formula & symmetry & system & method & remark & result \\
\hline
WMoN2 & P63/mmc & -1.5% uniaxial strain along [0001] & DFT-PBE & - & electronic DOS in a window of about ±0.2 eV centered on the Fermi energy 0.346 states/eV per atom \\
Ni$_2$RuCuAl$_2$ & No. 115 & - & PW91 & - & electronic DOS in a window of about ±0.2 eV centered on the Fermi energy 0.824 states/eV per atom \\
TiRuNiAl & No. 99 & - & RPBE & - & electronic DOS in a window of about ±0.2 eV centered on the Fermi energy 0.374 states/eV per atom \\
MgSc$_2$V$_2$Cd & No. 65 & - & DFT-PBE & - & electronic DOS in a window of about ±0.2 eV centered on the Fermi energy 0.734 states/eV per atom \\
Ir & - & - & WC & - & electronic DOS in a window of about ±0.2 eV centered on the Fermi energy 0.896 states/eV per atom; average electron speed at the Fermi level 8.020 10⁵ m/s \\
VTi$_3$Si$_4$ & No. 47 & - & DFT (LDA) & - & electronic DOS in a window of about ±0.2 eV centered on the Fermi energy 0.630 states/eV per atom \\
In$_2$PSb & No. 156 & - & WC & - & electronic DOS in a window of about ±0.2 eV centered on the Fermi energy 0.063 states/eV per atom \\
ZrTiNbN$_3$ & No. 44 & (001) in-plane biaxial strain of -0.8% & RPBE & - & electronic DOS in a window of about ±0.2 eV centered on the Fermi energy 0.404 states/eV per atom; strain energy per atom 1.967 meV/atom; average in-plane normal stress (+ tensile, − compressive) -3.961 GPa \\
CoAg & No. 187 & - & DFT (LDA) & - & electronic DOS in a window of about ±0.2 eV centered on the Fermi energy 1.315 states/eV per atom; average electron speed at the Fermi level 2.746 10⁵ m/s; degree of spin polarisation around E$_F$ -76.07 %; maximum atom-resolved spin moment 1.693 Bohr magnetons \\
HfTiSe4 & I-4m2 & at 5 GPa & PBE+U+SOC & - & electronic DOS in a window of about ±0.2 eV centered on the Fermi energy 0.245 states/eV per atom \\
TaMoS$_4$ & - & two-dimensional crystal, uniaxial strain ε$_{yy}$ = +1%, y in-plane and ⊥ shortest lattice vector & DFT-PBEsol & - & electronic DOS in a window of about ±0.2 eV centered on the Fermi energy 0.441 states/eV per atom; strain energy per atom 0.919 meV/atom; uniaxial membrane stress (negative in compression) 1.138 N/m \\
Cd3Y2Al3 & P-6m2 & on the lattice of Cd3Y2In3 & DFT (LDA) & - & electronic DOS in a window of about ±0.2 eV centered on the Fermi energy 0.597 states/eV per atom \\
TiN & No. 194 & using the MoN cell parameters & SCAN & - & electronic DOS in a window of about ±0.2 eV centered on the Fermi energy 0.543 states/eV per atom \\
Ca$_2$BiNbO$_6$ & No. 123 & - & DFT (LDA) & doubtful & electronic DOS in a window of about ±0.2 eV centered on the Fermi energy 0.137 states/eV per atom \\
Ti$_2$O$_3$ & No. 167 & using the In$_2$O$_3$ cell parameters & revPBE & doubtful & electronic DOS in a window of about ±0.2 eV centered on the Fermi energy 0.145 states/eV per atom \\
SiSn & Fm-3m & - & DFT-PBE & - & electronic DOS in a window of about ±0.2 eV centered on the Fermi energy 0.546 states/eV per atom; average electron speed at the Fermi level 12.95 10⁵ m/s; ΔE (vs. Cm phase) 193.7 meV/atom \\